The etch step *MgF + HF(g) → *MgF-F + H (on 1 O) (HF splitting its H-F bond; once the site has reacted with 1 HF) on bare (100)-oriented MgO substrate (supercell cross-section 1.41 nm²) was studied in r2SCAN+rVV10 (remark: not checked against measurements; a lower path may exist; the saddle may be that of another motion), where its Ea (from the adsorbed state) equals 0.53 eV and its TS energy relative to isolated reactants equals -0.70 eV.
The etch step (*O)SiF3 + HF(g) → *OH + SiF4(g) (HF breaking the last Si-O back bond; once the site has reacted with 2 HF) on hydroxylated α-cristobalite SiO2(101) surface with a single-silanol density of 4.9 OH/nm² (1.63 nm^2 surface supercell) was studied in r2SCAN+rVV10 (remark: this method missed its lab check on barriers), where its Ea from the adsorbed state equals 1.30 eV, its transition state energy with respect to the separated reactants equals 0.56 eV and its reverse activation energy from the adsorbed products equals 1.00 eV.
Within r2SCAN+rVV10, the etch step (*Ge)2(*GeH)GeH + HCl(g) → (*Ge)(*GeH)GeHCl + *GeH (HCl breaking the Ge-Ge back bond) on hydrogen-passivated Ge(100)-2×1 surface with one hydrogen atom on each dimer atom (supercell cross-section 1.28 nm²) (remark: this method missed its lab check on barriers; a lower path may exist) is found to have an Ea (from the adsorbed state) of 1.38 eV, a TS energy relative to isolated reactants of 1.17 eV, an Ea,rev of 1.04 eV and an overall reaction barrier, taken as the greatest climb from any state to one after it of 1.38 eV.
Within rev-vdW-DF2//r2SCAN+rVV10, the reaction H* + H* → H2(g) (recombinative desorption) at neighbouring atoms of two dimers in one row (Si-H and Ge-H) on otherwise adsorbate-free Si0.5Ge0.5(001) 2×1 surface, epitaxially strained to Si (−2.0%) (periodic surface cell, 2.36 nm²) (remark: r2SCAN+rVV10 missed its lab check on barriers; a higher saddle may lie on the way; one random arrangement of the alloy) is found to have a forward reaction barrier, Ea,fwd of 1.79 eV and a reverse activation energy from the adsorbed products of 0.58 eV.
Within HSE06-D3(BJ)//r2SCAN+rVV10, the reaction Ge2H6(g) + H* → GeH3* + GeH4(g) (exchange with a surface group; the two bonds swap partners) at a surface Si atom on H-terminated Si(001)-(2×1) with one subsurface P atom directly below the reaction site (periodic surface cell, 2.36 nm²) (remark: not checked against measurements; a lower path may exist; its electronic state is in doubt) is found to have an Ea from the adsorbed state of 2.06 eV, an ETS relative to separated reactants of 1.54 eV, a reverse activation energy from the adsorbed products of 2.12 eV and an energetic span δE, max(Ej − Ei) with state j after state i, desorption included of 2.06 eV.
The etch step (*Si)3SiCl + Cl(g) → (*Si)2SiCl2 + *Si• (Cl• breaking the Si-Si back bond) on Si(111), with one Cl on each top Si atom (1.15 nm² cell) was studied in rev-vdW-DF2//r2SCAN+rVV10 (remark: r2SCAN+rVV10 missed its lab check on barriers; its electronic state is in doubt; semilocal DFT tends to lower or remove radicals' barriers; the etchant has already bound at the start; the saddle may be that of another motion), where its Ea from the initial state of the path equals 0.13 eV and its overall activation barrier (maximum energy increase from any state to a subsequent one) equals 0.18 eV.
The reaction SiMe2Cl2 → C2H5Cl2Si* + H* (by C-H scission; SiMe2Cl2 = dichlorodimethylsilane) on pristine Ru(0001) (simulation cell cross-section 1.01 nm²) was studied in r2SCAN+rVV10 (remark: this method missed its lab check on barriers), where its activation barrier relative to the adsorbed state equals 0.44 eV and its ETS relative to the separated reactants equals -0.46 eV.
Within rev-vdW-DF2//r2SCAN+rVV10, the reaction N-H* + MoCp2H2 → N-MoH2(C5H5)* + CpH (MoCp2H2 = bis(cyclopentadienyl)dihydridomolybdenum) on amorphous Si3N4 with 4.3 NH2 and 4.3 NH per nm² (1.16 nm² cell) (remark: r2SCAN+rVV10 missed its lab check on barriers; its edge-sharing tetrahedra may be unusually reactive; one patch of a glass that a learned potential made; the slab has a lower form) is found to have an activation barrier relative to the adsorbed state of 2.12 eV and an ETS relative to the separated reactants of 1.36 eV.
The reaction [C5H7O2]* + MoO2Cl2 → Cl* + [C5H7O2]MoO2Cl* at a full inhibitor layer of acetylacetone (enol) (bound by Hacac → C5H7O2* + ½ H2; 2.7 per nm²) on pristine Co(0001) (simulation cell cross-section 1.47 nm²) was studied in r2SCAN+rVV10 (remark: not checked against measurements; a structure isn't fully relaxed; from a constrained structure, not a true saddle; the adsorbed precursor is ionized, so this holds only at about one per cell), where its activation barrier relative to the adsorbed state equals 0.71 eV.
The reaction [C2H5S]* + MoCl5 → Cl* + [C2H5S]MoCl4 at a full inhibitor layer of ethanethiol (bound by EtSH → C2H5S* + ½ H2; 6.1 per nm²) on pristine W(110) (simulation cell cross-section 1.48 nm²) was studied in rev-vdW-DF2//r2SCAN+rVV10 (remark: not checked against measurements; the adsorbed precursor is ionized, so this holds only at about one per cell), where its activation barrier relative to the adsorbed state equals 2.20 eV.
The etch step HCl(g) → Cl (on 1 Si) + H (on 1 Co and 1 Si) (HCl breaking its H-Cl bond) on bare CoSi2(111) with Si-Co-Si trilayer termination (1.10 nm^2 surface supercell) was studied in RPBE//r2SCAN+rVV10 (remark: not checked against measurements), where its Ea from the adsorbed state equals 0.44 eV, its transition state energy with respect to the separated reactants equals 0.44 eV and its reverse reaction barrier equals 1.35 eV.
The reaction aniline → NHPh* + H* (by N-H scission) on a-MoO3 with 4.1 OH/nm² (Mo native oxide model) (simulation cell cross-section 1.46 nm²) was studied in optB88-vdW//r2SCAN+rVV10 (remark: r2SCAN+rVV10 missed its lab check on barriers; a spin crossing wasn't calculated; an electron probably moves on adsorption; its electronic state is in doubt; one patch of a glass that a learned potential made; the adsorbed molecule is an ion; the path was followed in a higher electronic state), where its activation barrier relative to the adsorbed state equals 1.38 eV.
The reaction O-H* + GaMe3 → O-GaMe2* + CH4 (first ligand exchange) on hydroxylated monoclinic HfO2(001), with 7.6 bridging OH per nm² (slab area 1.06 nm² per cell) was studied in HSE06-D3(BJ)//r2SCAN+rVV10 (remark: r2SCAN+rVV10 missed its lab check on barriers), where its activation energy Ea measured from the adsorbed state equals 0.66 eV, its TS energy relative to isolated reactants equals -0.58 eV, its reverse activation energy relative to the adsorbed products equals 0.91 eV and its overall barrier height including desorption, max(Ej − Ei) over all states i and later states j equals 0.66 eV.
Within rev-vdW-DF2//r2SCAN+rVV10, the reaction HfCp2Cl2 → Hf(C5H5)Cl2* + C5H5* (HfCp2Cl2 = dichlorobis(cyclopentadienyl)hafnium) on pristine Cu(111) (simulation cell cross-section 0.88 nm²) (remark: r2SCAN+rVV10 missed its lab check on barriers; a higher saddle may lie on the way; crowded by its periodic images; the saddle covers only part of the step) is found to have an activation barrier relative to the adsorbed state of 1.11 eV and an ETS relative to the separated reactants of 0.36 eV.
The reaction SiH2Cl* → SiHCl* + H* (decomposition of an adsorbed fragment; the group's H moves to a surface Si atom that is three or more bonds from its site, and its Si atom bonds to a surface Si atom that is two bonds from its site) at the two atoms of one dimer (Si-SiH2Cl and Si-Cl) on otherwise clean Si(001)-2×1, with one C atom just under the site (2.36 nm² cell) was studied in HSE06-D3(BJ)//r2SCAN+rVV10 (remark: r2SCAN+rVV10 missed its lab check on barriers), where its forward reaction barrier, Ea,fwd equals 1.09 eV.
The reaction GaMe3 → GaMe2* + Me* (GaMe3 = trimethylgallium) on bare (100) face of TiN (simulation cell cross-section 1.16 nm²) was studied in rev-vdW-DF2//r2SCAN+rVV10 (remark: r2SCAN+rVV10 missed its lab check on barriers; the saddle may be that of another motion), where its activation barrier relative to the adsorbed state equals 1.28 eV and its ETS relative to the separated reactants equals 0.07 eV.